Computed values

We ran DD-r2SCAN on Se on C's site in 4H-SiC in P63mc (on the hexagonal site of C, net spin 1 μB at charge +1 and 0 μB at charge 0) and found that its trap level E_t − E_v (1+/0) is 2.93 eV and its trap depth E_c − E_t (1+/0) is 0.57 eV.

When B on C's site in C in Fd-3m is calculated with HSE06 hybrid DFT (remark: may be too deep; the host's gap may be too narrow; not checked against measurements), the trap level E_t − E_v (0/1−) is 0.41 eV and the trap depth E_c − E_t (0/1−) is 4.89 eV. In the lab, C (diamond, Fd-3m) shows a defect level above the valence band of 0.35 eV (for B, acceptor, approximate value) and a defect level above the valence band of 0.36 eV (for B, acceptor, approximate).

We ran r2SCAN with HSE06 band edges on a Ti interstitial defect (Ti_i) in zincblende boron arsenide (remark: a lower state may be missing; less sure for a partly filled d or f shell) and found that its trap level E_t − E_v (1+/0) is 1.24 eV, its trap depth E_c − E_t (1+/0) is 0.58 eV, its trap level E_t − E_v (0/1−) is 1.62 eV and its trap depth E_c − E_t (0/1−) is 0.21 eV.

When Tc on Hf's site in monoclinic HfO2 in P21/c (net spin 2 μB at charge -1 and 1 μB at charge -2) is calculated with r2SCAN meta-GGA (remark: this method missed its lab check), the trap level E_t − E_v (1−/2−) is 4.11 eV and the trap depth E_c − E_t (1−/2−) is 0.48 eV.

We ran r2SCAN+rVV10+SOC on a vacancy of As beside a vacancy of As in free-standing monolayer arsenene (buckled honeycomb) (remark: a lower state was found; such values missed their lab check) and found that its trap level E_t − E_v (0/1−) is 1.54 eV, its trap depth E_c − E_t (0/1−) is 0.25 eV and its defect level ε(0/-1) with respect to the vacuum level is -4.00 eV.

When C on O's site next to Ti on Ga's site in β-Ga2O3 in C2/m (in its lowest form at each charge) is calculated with HSE06 hybrid DFT (remark: the pair may not be bound; its two charges lie on unlike sites or axes; not checked against measurements), the trap level E_t − E_v (3+/1+) is 1.99 eV, the ∂(ε(+3/+1) − E_VBM)/∂P is -9 meV/GPa and the pressure dependence of the (+3/+1) level depth below E_C, d(E_C − E_T)/dP is 55 meV/GPa.

When a substitutional Sc impurity at the W site (Sc_W) in 2H-tungsten disulfide in P63/mmc is calculated with DD-RSH-CAM + a hydrogenic model with r2SCAN's band mass (remark: less sure for a partly filled d or f shell; this method missed its lab check), the trap level E_t − E_v (0/1−) is 0.09 eV and the trap depth E_c − E_t (0/1−) is 1.52 eV.

We ran dielectric-dependent range-separated hybrid r2SCAN on an adatom of Cl on free-standing monolayer InSe (remark: such values missed their lab check) and found that its trap level E_t − E_v (1+/0) is 1.75 eV, its trap depth E_c − E_t (1+/0) is 1.43 eV and its defect level ε(+1/0) with respect to the vacuum level is -5.20 eV.